Simulation summary

Within PBEsol, a neutral Al vacancy (site 1 of 3) in Ti<sub>4</sub>TaAl<sub>5</sub> in P2/m (supercell size: 30 atoms, reference: pure elements) is found to have a defect formation enthalpy ΔH<sub>f</sub> of 2.93 eV. Within HSE06, a neutral La-on-Zn antisite defect in La<sub>4</sub>Zn<sub>2</sub>In in R-3m (supercell size: 28 atoms, reference: pure elements) (remark: doubtful: it includes the strain energy of another functional's geometry) is found to have a defect formation enthalpy ΔH<sub>f</sub> of 1.43 eV. A neutral Al vacancy (site 1 of 4) in In<sub>2</sub>Al<sub>4</sub>N<sub>3</sub>P<sub>3</sub> in P1 (supercell size: 24 atoms, reference: pure elements) was studied in PBEsol, where its defect formation enthalpy ΔH<sub>f</sub> equals 0.65 eV. Within PBEsol, a neutral Cd-on-Hg antisite defect (next to 3 S and 1 Se) in CdHgSSe in Cm (supercell size: 32 atoms, reference: pure elements) is found to have a defect formation enthalpy ΔH<sub>f</sub> of -0.83 eV.